DFT results

With DFT-PBEsol, we obtain for tetragonal Rh8Ge (space group I4/mmm, tetragonal) (-1.5% (110) biaxial strain) a DOS within ~0.2 eV of EF of 1.419 states/eV per atom, a strain energy Es of 5.446 meV per atom and a mean in-plane normal stress in the tension-positive convention of -4.703 GPa. Calculations on rhombohedral AgBC4PN3 (space group R3m, rhombohedral) (uniaxial strain ∥ [11-20]: -2.4%) with DFT-HSE06 yield a theoretical band-gap energy of 5.05 eV. With DFT-r2SCAN, we obtain for Ba2Ru3O8 (space group C2/m) (-3.6% biaxial strain in the (001) plane) a DOS within ~0.4 eV of EF of 0.594 states/eV per atom, a strain energy Es of 11.70 meV per atom and a mean in-plane normal stress in the tension-positive convention of -2.887 GPa. With DFT-PBEsol, we obtain for tetragonal Cu5Zn4Ga (space group P4/mmm, tetragonal) an incompressibility of 133 GPa. With DFT (LDA), we obtain for rhombohedral LiAlS2 (lithium aluminum disulfide) (space group R3m, rhombohedral) a lowest zone-centre optic mode frequency (negative when imaginary) of 143.0 cm^-1. With MACE-MPA-0 (machine-learned potential), we obtain for rhombohedral Al8As3Sb5 (space group R3m, rhombohedral) a V/N of 27.3 Å³/atom. With SOGGA, we obtain for tetragonal MgSn4S5 (space group I4/m, tetragonal) a V/N of 22.5 Å³/atom. Calculations on monoclinic SnGeSTe (space group Pm, monoclinic) (uniaxial strain ∥ [010]: -3%) with TM (remark: doubtful: the gap is so narrow that the bands may be inverted) yield a hole eff. mass (directional harmonic avg.) of 0.321 mₑ. With DFT-HSE06, we obtain for Ag2SnSiTe4 (space group P1) (+1.5% uniaxial strain along [010]) a theoretical Eg (direct) of 0.771 eV. With optPBE-vdW, we obtain for orthorhombic ScTaPd6 (space group Amm2, orthorhombic) a DOS within ~0.4 eV of EF of 0.561 states/eV per atom. With HSE06+BSE, we obtain for scheelite-type BaMoO4 (space group I41/a) (+1.5% uniaxial strain along [100]) an exciton binding energy (lowest direct state) of 2.038 eV, a lowest bright exciton energy of 3.968 eV and a n at 589 nm including e–h interaction of 1.937. With MACE-MPA-0 (machine-learned potential), we obtain for B5AlN4P2 (space group R3) a V/N of 9.4 Å³/atom. With DFT-r2SCAN, we obtain for cubic Co4N (tetracobalt nitride) (space group Pm-3m, cubic) (pressurized to 8 GPa) a magnetic moment per atom of 1.33 μB/atom. With AM05, we obtain for trigonal IrCoPbO6 (space group P-31c, trigonal) (remark: doubtful: it includes the strain energy of another functional's geometry) an energy relative to the ordered P312 structure of 0.229 meV per atom. With DFT-PBEsol, we obtain for orthorhombic GdY3Cu2O8 (space group Amm2, orthorhombic) a V/N of 12.2 Å³/atom. With DFT-PBEsol, we obtain for orthorhombic Mg4CuS5 (space group Immm, orthorhombic) a ΔHf of -1.16 eV per atom. Calculations on Ba2Li6In (space group P-3m1) (-3% uniaxial strain along [0001]) with DFT-HSE06 (remark: doubtful: the k-mesh, or the interpolation on it, may be too coarse) yield a DOS within ~0.2 eV of EF of 0.538 states/eV per atom, a strain energy Es of 0.633 meV per atom and an applied uniaxial stress (σ > 0 for tension) of -0.059 GPa. Calculations on hexagonal TaNi5 (space group P-62m, hexagonal) with DFT-r2SCAN yield a V/N of 11.5 Å³/atom. With PET-MAD-S 1.6 (machine-learned potential), we obtain for tetragonal Ti2TaNb5 (space group P42/mmc, tetragonal) an incompressibility of 119 GPa. With PBEsol+DMFT, we obtain for tetragonal Zr2MoGe2 (space group P4/mbm, tetragonal) (+3% biaxial strain parallel to (100), zero out-of-plane strain) a maximum long-time d-shell magnetic moment in the paramagnetic phase of 0.094 μB, a largest instantaneous d-shell magnetic moment of 1.754 μB and a quasiparticle mass enhancement of 1.068. With DFT-HSE06, we obtain for hexagonal Ir3GaGe2 (space group P6/mmm, hexagonal) (lattice fixed to that of Co3GaGe2) a DOS within ~0.2 eV of EF of 0.282 states/eV per atom. With PET-OMat-S (machine-learned potential), we obtain for orthorhombic Pt2NiCu9 (space group Cmmm, orthorhombic) a lowest zone-centre optic mode frequency (negative when imaginary) of 61.94 cm^-1. Calculations on Zr2TiPt4Si4 (space group Immm) (-1.2% uniaxial strain along [010]) with PBEsol+DMFT yield a theoretical band-gap energy of 0.00 eV. Calculations on monoclinic Be2Cl3I (space group Cm, monoclinic) with rev-vdW-DF2 yield a theoretical band-gap energy of 5.21 eV.